Simulation summary

compound; symmetry; functional; distance to the next valence band [eV]
O6 Pb2 Ra1 Sr1; Pmc21; r²SCAN; 0.00
Cl6 Li2 Na1 Rh1; R3; r²SCAN; 0.01
lanthanum orthoniobate; Cmc21; r²SCAN; 0.00
Br1 H2 O2 Tb1; P21/m; r2SCAN+rVV10; 0.10
C12H18N2S4; P21/c; r2SCAN+rVV10; 0.00
HfTe6Cl6; Pbcm; r2SCAN+rVV10; 0.00
NH4BePO4; Pna21; r²SCAN; 0.03
Lu1 O6 Pa1 Ra2; Fm-3m; r²SCAN; 0.00
Ag3 Na1 Te4 Zr1; P-43m; r2SCAN+rVV10; 0.00
cubic perovskite potassium magnesium trichloride; -; r²SCAN; 0.00
Cu1 Se6 Y3; P21/m; r²SCAN; 0.00
Ag1 Ca1 La1 Se1 Te2; Cmcm; r2SCAN+rVV10; 0.19